DFT results

When LaCo2B2 (I4/mmm) (+1.5% uniaxial strain along [001]) is calculated with r2SCAN meta-GGA, the V/N is 13 Å3/atom.